DFT results

formula  system  method  remark  result
gas-phase dissociative electron attachment e⁻ + GeCl2(NMe3) → GeCl2⁻ + NMe3  -  ωB97M-V//ωB97X-D3(BJ)  not checked against measurements  thermochemical threshold energy at 0 K -0.28 eV
Si  H interstitial, charge 0, spin 1/2, about D3d symmetry, nucleus: Si with 4 Si at 2.35 to 2.36 Å, 5.69 Å from the atom with the most spin, mean of 6 alike  DD-PBE0 on HSE06 geometries  this charge is never the stable one; probably depends on the cell's size  net spin on the atom (in its Voronoi cell) 0.012 electrons
Cl on O's site in amorphous InGaZnO4 of low density (4.75 g/cm³)  at an O site originally bonded to Zn at 2.06 Å, In at 2.07 Å, In at 2.09 Å, Fermi level at the conduction band minimum, against ½Cl2 and ½O2  HSE06  a learned potential made the glass; not checked against measurements; one site in one model; the ion has left its site, so it's more like an interstitial near a neutral vacancy  formation energy (charge -1) 0.81 eV
a-Al2O3 (7.2 OH/nm²)  reaction MoCl5 → MoCl4* + Cl* at a full inhibitor layer of methanethiol (bound by MeSH + OH* → CH3S* + H2O; 4.5 per nm²), 1.11 nm² surface unit cell, gas-phase pressure of 10 Pa  transition-state theory on rev-vdW-DF2//r2SCAN+rVV10  not checked against measurements; from a constrained structure, not a true saddle; in the adsorbed product the ligand only bridges to the surface; one patch of a glass that a learned potential made; the product can fall back, so it assumes a further step that takes 1 s; the slab has a lower form; with estimated vibrations  log10 of the net rate per site in s⁻¹, ignoring competing reactions (250 °C) -20.8; log10 of the net rate per site in s⁻¹, ignoring competing reactions (400 °C) -19.2; log10 of the net rate per site in s⁻¹, ignoring competing reactions (550 °C) -18.2
bare TiN(100)  reaction APTES → C9H22NO3Si* + H* (by N-H scission, with the H going to the surface's N; APTES = (3-aminopropyl)triethoxysilane), 1.16 nm² cell  r2SCAN+rVV10  this method missed its lab check on barriers; crowded by its periodic images  activation barrier (from the adsorbed state) 1.49 eV; transition-state energy (relative to the separated reactants) -1.49 eV
Cu(100) under 1.5% of biaxial compression  -  r2SCAN+rVV10  -  work function 4.6 eV
clean TiN(100) vs. amorphous Si3N4 (4.3 NH2/nm², 4.3 NH/nm²)  initial uptake of bis(ethylcyclopentadienyl)ruthenium after the inhibitor 1,2,4-triazole (100 Pa; a layer with a one-molecule gap in each cell wherever it stays), under 10 Pa of precursor  transition-state theory on rev-vdW-DF2//r2SCAN+rVV10 (no better than guessing on published processes)  this method missed its lab check on sticking probabilities; first steps on ideal surfaces, not a film's selectivity; one patch of a glass that a learned potential made; the slab has a lower form; this approach missed its lab check on selectivity; uptake on Si3N4 is rough; uptake on TiN(100) may be too low  log10 of the uptake rate on TiN(100) over that on Si3N4 (150 °C) -39.9; log10 of the uptake rate on TiN(100) over that on Si3N4 (250 °C) -32.2; log10 of the uptake rate on TiN(100) over that on Si3N4 (350 °C) -26.9
an intermediate of the gas-phase ligand exchange WF6 + BCl3 → WClF5 + BCl2F  singlet, with both the old and the new bonds  PW6B95-D3(BJ)//ωB97X-D3(BJ)  not checked against measurements  enthalpy at 298 K relative to the separated reactants 56.5 kJ/mol
gaseous Cu(CO)  name: carbonylcopper  ωB97M-V//ωB97X-D3(BJ)  a ground state's spin is unsure  Cu 4s share of the extra electron's orbital in the fragmented anion 97 %; root-mean-square radius of the extra electron's orbital in the fragmented anion 2.2 Å
α-cristobalite SiO2(101) with 4.9 Q³ silanols/nm²  Hf atom (in Cl3HHfLaO2; bonded to O and 3 Cl, and to O of the surface) of the adsorbed product of the step La-O-H* + HfCl4 → La-O-HfCl3* + HCl (earlier: LaCp3 binds at O-H and loses Cp as CpH, then H2O replaces the grafted group's Cp with OH, releasing CpH (twice)), coverage 0.61 × 10¹⁴ cm⁻²  r2SCAN on r2SCAN+rVV10 geometries  the product may have lower forms  Bader charge of Hf (ground state) 2.40 e
bare NiSi(010), in the setting Pnma, whose b is the shortest axis  surface Si atom (bonded to H, 4 Ni and Si; 0.1 Å above the adsorbate-free surface's top heavy atom; one of 2 alike) beside reacted Si2H6 (split into H4Si2 (on Ni) and 2 × H (on Si)), coverage 0.89 per nm²  r2SCAN+rVV10  the thin slab distorts; the surface is metastable, as it has a lower form; other products may be lower  bond length Si-H 1.49 Å; shortest bond length Si-Ni 2.28 Å; longest bond length Si-Ni 2.44 Å; bond length Si-Si 2.55 Å
an adlayer of EtCp on Rh(211)  1.07 nm² cell  rev-vdW-DF2  a forced packing, past saturation  work function (4.7 per nm²) 3.90 eV; mean Bader charge per adsorbate (4.7 per nm²) -0.26 e